{"compound": "La₂PdCuSi₂", "space_group": "P6̄m2", "method": "DFT (r2SCAN)", "Fermi-level DOS projected onto La 5d orbitals (per eV per La atom)": 0.28, "Fermi-level DOS projected onto La 4f orbitals (per eV per La atom)": 0.049, "Fermi-level DOS projected onto Pd 4d orbitals (per eV per Pd atom)": 0.15, "Fermi-level DOS projected onto Cu 3d orbitals (per eV per Cu atom)": 0.099, "Fermi-level DOS projected onto Si 3p orbitals (per eV per Si atom)": 0.38}